At the r2SCAN level, a neutral K interstitial in KBaVF6 in P3m1 (27-atom cell) shows a calculated largest gap near EF of 3.414 eV and a calculated HOMO-LUMO gap of 0.000 eV. At the RS-DDH level, S substituting for O (site 1 of 3) in USeO5 in P21/m (1 in 20) shows a calculated largest gap near EF of 3.860 eV and a calculated HOMO-LUMO gap of 3.860 eV. According to PBEsol, V11Fe in Immm (remark: without LO-TO splitting) has an ω_max(Γ) of 295 cm^-1. According to HSE12s, a potassium dopant on a rubidium site in RbMo3S3 in P63/m, No. 176 (1 of 4 replaced) (remark: doubtful: the cell isn't fully relaxed) has a calculated HOMO-LUMO gap of 0.059 eV. According to LDA, Na substituting for Sr in SrPt4Ga2Al in R-3m (1 in 4) (remark: doubtful: it includes the strain energy of another functional's geometry) has a substitutional energy of 1.94 eV. At the RPA@r²SCAN level, W2C3 in Imm2, No. 44 shows an E_f of 0.78 eV per atom. At the HISS level, the (010) surface of Al5NAs4 in Cm (5.8 Å film) shows an ionisation energy of 5.98 eV. At the r²SCAN-L level, a palladium dopant on a tin site in NiAs-type SnCu (dopant: Pd, 6.25%) shows a density of states within about 0.4 eV of the Fermi energy of 0.354 states/eV per atom. According to r2SCAN, the (11-20) surface of RbLaS2 in R-3m (4.3 Å film) has an ionisation energy of 4.88 eV. At the HSE06 level, a lithium dopant on a copper site in NiCu2Al3 in P4/mmm, No. 123 (1 of 8 replaced) shows a substitutional energy of 0.13 eV. According to r²SCAN+rVV10, Ti2PtNiAl2 in P-6m2, No. 187 has a V/N of 14.5 A^3/atom. According to r2SCAN, a neutral missing oxygen atom in AcOBr in P4/nmm, No. 129 (24-atom cell, chemical potentials of the pure elements) has a ΔEf of 6.94 eV.